Calculations on a C dangling bond (backed by three C, a C on a Si site of the top layer) with added F (charge 0; 0.2 Å into the 4H-SiC from the interface at the Si face (0001) of 4H-SiC; nearest its centre are C at 0.7 Å, F at 0.7 Å and C at 1.9 Å) in a stack of SiO2 on 4H-SiC(0001) and (000-1) (model 4) with PBEsol on HSE06 geometries (remark: atoms' shifts narrowly missed their lab check; one small model of the interface) yield an initial-state C 1s BE with the defect minus that without it, for one atom 0.7 Å from the defect center of 2.05 eV, a defect-induced C 1s XPS binding energy shift in the initial-state approximation, averaged over 3 atoms located 1.9 Å from the center of the defect of 0.04 eV, an initial-state Si 2p BE with the defect minus that without it, for one atom 3.0 Å from the defect center of 0.03 eV, a defect-induced Si 2p XPS binding energy shift in the initial-state approximation, averaged over 5 atoms located 3.1 Å from the center of the defect of 0.04 eV, a defect-induced O 1s XPS binding energy shift in the initial-state approximation, averaged over 3 atoms located 3.2 Å from the center of the defect of -0.04 eV and a defect-induced Si 2p XPS binding energy shift in the initial-state approximation, averaged over 3 atoms located 3.5 Å from the center of the defect of 0.07 eV.